When amorphous Ti41Zr36Ta23 oxide is calculated with r2SCAN (remark: a learned potential made the glass), the total dielectric constant (electronic + ionic) is 24.3.
We ran r2SCAN on amorphous Hf54Si27Zr19 oxide (remark: a learned potential made the glass) and found that its total dielectric constant (electronic + ionic) is 14.0.
When glassy Mg0.5Al0.4Si0.1O1.3 is calculated with r2SCAN (remark: a learned potential made the glass), the total dielectric constant (electronic + ionic) is 8.86.
When glassy Al0.81Zr0.19O1.595 is calculated with r2SCAN (remark: a learned potential made the glass), the total dielectric constant (electronic + ionic) is 12.5.